Computed values

[r2SCAN meta-GGA] tetragonal (P42/nmc) HfO2 with Mg on 6.25% of the cation sites and Ta on 12.5% of the cation sites, stress-free, one quasi-random Hf26Ta4Mg2O64 cell (remark: not checked against measurements; the tetragonal cell is distorted, and is tetragonal only on average): mean optical permittivity = 4.73
[a collision-limit estimate on ωB97M(2)//PBE0-D3(BJ) with Lindemann falloff] the gas-phase reaction MoO2Cl2 → MoOCl2 + O (remark: not checked against measurements): log10 of an upper bound on the rate constant in s⁻¹ (300 °C, in 100 Pa of N2) = -37.9
[r2SCAN meta-GGA] interstitial H in amorphous In-Ga-Zn oxide (In:Ga:Zn = 1:4:1), charge +1, as a hydroxyl whose O is bonded to Ga at 1.94 Å, Zn at 2.00 Å, with the next O 1.76 Å from H (remark: a learned potential made the glass; this method's wavenumbers just missed their lab check): harmonic O-H stretch wavenumber = 3296 cm-1, O-H bond length = 0.985 Å, Bader charge of H = 0.62 e
[ωB97M-V//ωB97X-D3(BJ)] the gas-phase dissociation Pt(CO)3 → Pt(CO)2 + CO (remark: not checked against measurements): bond dissociation energy at 0 K = 0.91 eV
[r2SCAN meta-GGA] Al₀.₆₇Sc₀.₃₃N (wurtzite), Y content 8.33% of cation sites, (0001) film, 0% epitaxial strain, one Al₂₈Sc₁₆Y₄N₄₈ SQS supercell (remark: the same calculation in r2SCAN+rVV10 missed its lab check): optical permittivity perpendicular to c = 5.19, optical permittivity along c = 5.38
[DFT (PBEsol)] TaLiO₃ in R3c, LiNbO₃-type crystal, [1̄100] shear loading on (0001), cell otherwise free to relax (remark: not checked against measurements; the functionals may not fail in the same way; in r2SCAN an instability sets in before the peak): engineering shear strain at the peak stress = 21 %
[HSE06 on r²SCAN+rVV10 geometries] ferroelectric orthorhombic (Pca2_1) Hf₀.₇₅Zr₀.₂₅O₂ with 1.56% uncompensated oxygen vacancies (per O site), all stresses relaxed to zero, one SQS model Hf₂₄Zr₈O₆₃, homogeneous (not domain-wall) switching with polar and spacer layers swapped (remark: not checked against measurements; may be too low, as this method's own top may lie elsewhere; another path to the same state is lower): switching barrier = 62.1 meV per formula unit
[ωB97M-V//ωB97X-D3(BJ)] gas-phase ligand-exchange reaction MoOCl₄ + AlH(CH₃)₂ → MoH(O)Cl₃ + Al(CH₃)₂Cl (remark: not checked against measurements): reaction enthalpy at 298 K = -132.4 kJ/mol, Gibbs energy of reaction at 100 °C and 1 bar = -139.0 kJ/mol, Gibbs energy of reaction at 200 °C and 1 bar = -140.8 kJ/mol, Gibbs energy of reaction at 300 °C and 1 bar = -142.5 kJ/mol, Gibbs energy of reaction at 400 °C and 1 bar = -144.2 kJ/mol